crystal, system, theory, remark, mean optical dielectric constant
"P42/nmc tetragonal Hf₀.₅Zr₀.₅O₂, Ba on 3.12% of cation sites, compensating O vacancies on 1.56% of O sites", "Zr₁₆Hf₁₅BaO₆₃ SQS supercell, one configuration, matched to the polar phase's (001) plane at -3% biaxial strain, own lowest-energy orientation", r²SCAN, "not checked against measurements; the tetragonal cell is distorted, and is tetragonal only on average", 4.84
tetragonal (P42/nmc) ZrO2 with Nd on 18.8% of the cation sites and compensating vacancies on 4.69% of the O sites, "stress-free, one quasi-random Zr26Nd6O61 cell", DFT-LDA, "not checked against measurements; the tetragonal cell is distorted, and is tetragonal only on average; nearer to cubic than to tetragonal", 5.35
tetragonal (P42/nmc) HfO2 with Ca on 3.12% of the cation sites and compensating vacancies on 1.56% of the O sites, "clamped to the polar phase's (001) plane at 0% biaxial strain, in its own lowest orientation, one quasi-random Hf31CaO63 cell", GGA-PBEsol, not checked against measurements, 5.08
tetragonal (P42/nmc) HfO2 with Ti on 6.25% of the cation sites, "clamped to the polar phase's (111) plane at -1% biaxial strain, in its own lowest orientation, one quasi-random Hf30Ti2O64 cell", DFT-LDA, "not checked against measurements; the tetragonal cell is distorted, and is tetragonal only on average", 5.25